Computed values

transition-state theory on r2SCAN+rVV10 (no better than guessing on published processes) gives the initial uptake of HfCl4 after the inhibitor butyl(dimethylamino)dimethylsilane (100 Pa; a full layer wherever it stays) on W(110) (bare) against a-Si3N4 terminated by NH2 at 4.3 per nm² and NH at 4.3 per nm² (precursor at 10 Pa) (remark: this method missed its lab check on sticking probabilities; first steps on ideal surfaces, not a film's selectivity; one patch of a glass that a learned potential made; the limits are for a further step that takes 1 s or no time; the slab has a lower form; this approach missed its lab check on selectivity; uptake on Si3N4 may be too high; uptake on W(110) is rough) a lower estimate of log10 of the relative uptake rate, W(110) vs. Si3N4, at T = 250 °C of -1.8, a lower estimate of log10 of the relative uptake rate, W(110) vs. Si3N4, at T = 350 °C of -4.3, an upper limit of log10 of the uptake rate on W(110) over that on Si3N4 at 250 °C of 0.0 and an upper limit of log10 of the uptake rate on W(110) over that on Si3N4 at 350 °C of -0.2.